[Boltzmann equation in PET-MAD, on a structure that the potential relaxed and DFT didn't] Ba5Ta4O15 (barium tantalum oxide) in P-3m1, No. 164, temperature: 300: wave-like tunneling fraction of κ_L at 300 K from the Boltzmann transport equation with a machine learning potential = 12.51 %, four-phonon scattering rate normalized to the total rate for heat-carrying phonons at 300 K (BTE with MLP force constants) = 5.2 %, Λ_50 at 300 K (phonon BTE, MLIP) = 20.6 nm, BTE-calculated a-axis lattice thermal conductivity κ_L at T = 300 K using a machine learning potential (MLP) = 4.12 W/m-K, MLIP-based phonon thermal conductivity in the b direction at 300 K from Boltzmann transport theory = 4.12 W/m-K, lattice thermal conductivity along [001] at 300 K obtained by solving the BTE with MLIP force constants = 2.62 W/m-K